| formula | space group | system | lab value | method | net spin moment [Bohr magnetons per atom] |
|---|---|---|---|---|---|
| spinel-type Fe<sub>2</sub>AlO<sub>4</sub> | - | - | - | r2SCAN | 1.29 |
| VTaO<sub>4</sub> | I4<sub>1</sub>md | under biaxial strain of +2% in the (001) plane | - | PBEsol | 0.33 |
| FeCrSi<sub>2</sub> | P2<sub>1</sub> | uniaxial strain ∥ [100]: +3% | - | RPBE | 0.24 |
| Fe<sub>21</sub>In<sub>2</sub>P<sub>6</sub> | Fm-3m | - | - | PBE | 1.45 |
| CoBrCl | - | freestanding sheet, in-plane strain: +0.5%, biaxial | - | HSEsol | 1.00 |
| CoFe | P2<sub>1</sub>/m | - | CoFe (Pm-3m): saturation moment per atom 2.4 μB (nearly complete atomic order) | r2SCAN | 2.30 |
| Fe<sub>9</sub>PtNi<sub>2</sub> | P4/mmm | at a pressure of 5 GPa | - | PBE | 2.09 |
| GdNi3B | Pm-3m | - | - | revPBE | 1.52 |